Relaxed structures from a DFT study of the reaction Ga(C2H5)3(g) → Ga(C2H5)2* + C2H5* (dissociative adsorption; Ga(C2H5)2 goes to the P atom and C2H5 to the In atom) at two top atoms that face each other across a trough (bare In and bare P) on clean InP(110)

They can include metastable forms and reference structures, such as a clean host or a free molecule. Learned potentials proposed many of the starting structures, and made any amorphous part.

A slab (C6GaH27In30P30), relaxed in r2SCAN+rVV10 with the first 24 atoms held:
94
Lattice="12.4857 0 0 0 11.7716 0 0 0 27.5" pbc="T T F"
H 0 1.01 6
H 4.162 1.01 6
H 8.324 1.01 6
H 0 6.896 6
H 4.162 6.896 6
H 8.324 6.896 6
H 2.081 3.589 6.261
H 6.243 3.589 6.261
H 10.405 3.589 6.261
H 2.081 9.475 6.261
H 6.243 9.475 6.261
H 10.405 9.475 6.261
In 0 0 7.429
In 4.162 0 7.429
In 8.324 0 7.429
P 2.081 4.414 7.429
P 6.243 4.414 7.429
P 10.405 4.414 7.429
In 0 5.886 7.429
In 4.162 5.886 7.429
In 8.324 5.886 7.429
P 2.081 10.3 7.429
P 6.243 10.3 7.429
P 10.405 10.3 7.429
P 0 1.391 9.534
P 4.162 1.386 9.532
P 8.325 1.39 9.534
In 2.083 2.862 9.477
In 6.241 2.86 9.472
In 10.406 2.866 9.481
P -0.001 7.274 9.534
P 4.16 7.28 9.529
P 8.327 7.278 9.53
In 2.076 8.754 9.484
In 6.244 8.751 9.479
In 10.408 8.754 9.482
P 2.078 4.301 11.595
P 6.244 4.312 11.579
P 10.412 4.299 11.603
In 0.004 5.796 11.589
In 4.153 5.787 11.57
In 8.335 5.782 11.57
P 2.071 10.195 11.596
P 6.242 10.187 11.589
P 10.409 10.192 11.596
In 4.157 11.665 11.581
In 8.324 11.666 11.578
In 12.482 11.685 11.589
P 4.15 7.309 13.632
P 8.329 7.291 13.637
P -0.001 1.391 13.686
P 4.152 1.361 13.656
P 8.324 1.363 13.67
In 6.231 2.809 13.67
In 2.091 2.856 13.74
P 0.014 7.301 13.666
In 10.395 2.853 13.751
In 2.089 8.808 13.779
In 6.242 8.769 13.751
In 10.411 8.771 13.758
In 8.397 5.438 15.316
In 12.478 5.405 15.312
In 4.07 5.457 15.305
In 0.01 11.276 15.365
In 8.309 11.277 15.397
In 4.195 11.388 15.508
P 6.227 4.253 15.797
P 2.06 4.144 15.975
P 10.415 4.141 15.989
P 6.247 9.974 15.971
P 10.41 10.029 15.987
P 2.098 10.055 16.013
H 5.497 0.983 16.828
H 8.389 1.679 16.799
H 3.882 1.827 16.923
C 4.758 1.472 17.481
C 8.286 1.417 17.865
H 7.663 0.517 17.952
Ga 5.845 3.128 17.998
H 5.824 6.325 18.057
H 9.289 1.153 18.216
H 3.906 4.732 18.549
H 3.885 11.487 18.528
C 7.663 2.59 18.62
H 8.332 3.455 18.56
C 4.416 0.653 18.726
C 4.898 4.573 18.985
C 5.68 5.885 19.051
H 5.322 0.393 19.279
H 3.783 1.237 19.398
H 6.678 5.737 19.473
H 7.586 2.338 19.683
H 5.18 6.643 19.661
H 4.72 4.197 19.999

A slab (C6GaH27In30P30), relaxed in r2SCAN+rVV10 with the first 24 atoms held:
94
Lattice="12.4857 0 0 0 11.7716 0 0 0 27.5" pbc="T T F"
H 0 1.01 6
H 4.162 1.01 6
H 8.324 1.01 6
H 0 6.896 6
H 4.162 6.896 6
H 8.324 6.896 6
H 2.081 3.589 6.261
H 6.243 3.589 6.261
H 10.405 3.589 6.261
H 2.081 9.475 6.261
H 6.243 9.475 6.261
H 10.405 9.475 6.261
In 0 0 7.429
In 4.162 0 7.429
In 8.324 0 7.429
P 2.081 4.414 7.429
P 6.243 4.414 7.429
P 10.405 4.414 7.429
In 0 5.886 7.429
In 4.162 5.886 7.429
In 8.324 5.886 7.429
P 2.081 10.3 7.429
P 6.243 10.3 7.429
P 10.405 10.3 7.429
P 0 1.391 9.535
P 4.161 1.388 9.531
P 8.325 1.391 9.534
In 2.082 2.863 9.478
In 6.241 2.861 9.473
In 10.407 2.866 9.481
P -0.001 7.275 9.533
P 4.16 7.28 9.53
P 8.327 7.278 9.53
In 2.076 8.754 9.484
In 6.244 8.751 9.478
In 10.407 8.754 9.482
P 2.078 4.304 11.593
P 6.243 4.316 11.579
P 10.413 4.303 11.601
In 0.004 5.8 11.589
In 4.153 5.791 11.573
In 8.335 5.785 11.571
P 2.072 10.192 11.598
P 6.243 10.186 11.59
P 10.407 10.189 11.598
In 4.158 11.662 11.574
In 8.325 11.667 11.578
In 12.483 11.681 11.588
P 4.155 1.362 13.647
P 4.15 7.303 13.644
P 8.326 7.287 13.645
P 0 1.391 13.68
P 8.326 1.37 13.665
In 6.232 2.814 13.669
In 2.091 2.856 13.735
In 10.398 2.855 13.747
P 0.013 7.301 13.669
In 2.09 8.807 13.783
In 6.239 8.77 13.752
In 10.408 8.769 13.761
In 4.074 5.448 15.318
In 8.398 5.431 15.321
In 12.48 5.403 15.312
In 0.006 11.282 15.363
In 8.31 11.288 15.392
In 4.185 11.399 15.504
P 6.228 4.241 15.812
P 2.057 4.136 15.973
P 10.419 4.136 15.989
P 6.241 9.997 15.963
P 10.406 10.036 15.987
P 2.094 10.064 16.013
H 4.003 1.883 16.656
H 8.391 1.698 16.828
H 5.364 0.779 17.176
C 4.612 1.518 17.492
H 7.661 0.495 17.936
C 8.267 1.408 17.884
Ga 5.806 3.103 18.004
H 9.265 1.154 18.256
H 3.14 0.18 18.465
H 8.26 3.424 18.645
H 3.813 4.611 18.586
C 3.769 1.052 18.677
C 7.605 2.548 18.656
H 5.318 5.51 18.709
H 3.104 1.856 19
C 4.84 4.557 18.964
H 4.401 0.79 19.529
H 7.501 2.26 19.708
C 4.836 4.367 20.483
H 4.339 3.437 20.771
H 5.852 4.323 20.881
H 4.32 5.181 21

A slab (C6GaH27In30P30), relaxed in r2SCAN+rVV10 with the first 24 atoms held:
94
Lattice="12.4857 0 0 0 11.7716 0 0 0 27.5" pbc="T T F"
H 0 1.01 6
H 4.162 1.01 6
H 8.324 1.01 6
H 0 6.896 6
H 4.162 6.896 6
H 8.324 6.896 6
H 2.081 3.589 6.261
H 6.243 3.589 6.261
H 10.405 3.589 6.261
H 2.081 9.475 6.261
H 6.243 9.475 6.261
H 10.405 9.475 6.261
In 0 0 7.429
In 4.162 0 7.429
In 8.324 0 7.429
P 2.081 4.414 7.429
P 6.243 4.414 7.429
P 10.405 4.414 7.429
In 0 5.886 7.429
In 4.162 5.886 7.429
In 8.324 5.886 7.429
P 2.081 10.3 7.429
P 6.243 10.3 7.429
P 10.405 10.3 7.429
P 4.163 1.395 9.529
P 8.326 1.388 9.534
P 12.483 1.391 9.531
In 2.078 2.866 9.479
In 6.248 2.866 9.482
In 10.403 2.869 9.482
P -0.001 7.275 9.538
P 4.162 7.273 9.53
P 8.324 7.278 9.533
In 2.083 8.746 9.472
In 6.241 8.749 9.478
In 10.404 8.75 9.478
P 2.08 4.302 11.59
P 6.255 4.31 11.591
P 10.403 4.308 11.597
In 0 5.785 11.589
In 4.168 5.776 11.573
In 8.327 5.8 11.587
P 2.081 10.195 11.581
P 6.244 10.187 11.596
P 10.397 10.184 11.599
In 4.169 11.675 11.57
In 8.32 11.68 11.587
In 12.476 11.665 11.57
P 4.178 1.435 13.628
P 12.481 1.394 13.642
P 4.174 7.238 13.649
P 8.31 1.41 13.665
In 2.077 2.881 13.75
In 10.4 2.874 13.75
P 8.321 7.277 13.683
P 12.484 7.255 13.691
In 2.1 8.693 13.674
In 6.229 8.743 13.743
In 10.409 8.741 13.746
In 6.242 2.927 13.774
In 8.336 11.288 15.314
In 12.418 11.312 15.324
In 4.266 11.362 15.306
In 0.011 5.363 15.372
In 8.316 5.391 15.361
In 4.144 5.503 15.511
P 2.12 10.149 15.785
P 2.081 4.095 15.973
P 10.397 4.134 15.983
P 6.234 4.164 16.012
P 6.265 10.034 15.978
P 10.394 10.016 15.985
H 4.433 7.735 16.725
H 2.907 6.74 16.965
C 3.69 7.353 17.434
H 0.155 8.053 17.529
H 3.293 0.365 17.839
Ga 2.512 8.957 17.938
C 0.687 8.344 18.447
H 4.895 5.832 18.509
H 12.249 10.312 18.632
C 4.291 6.727 18.691
H 4.583 10.185 18.812
C 3.104 11.763 18.856
H 2.037 0.144 19.035
H 0.787 7.431 19.045
C 3.514 10.303 19.02
H 4.937 7.449 19.195
C 12.364 9.39 19.211
H 3.507 6.445 19.397
H 3.65 0.658 19.53
H 11.354 9.048 19.459
H 0.373 9.663 20.147
H 3.376 10.003 20.066
